Formula	Symmetry	Method	ΔE_mix vs. P3m1 AgAlTe2 and P3m1 LiAlTe2 [meV atom⁻¹]
LiAg2Al3Te6	No. 157	LC-ωPBE	-0.438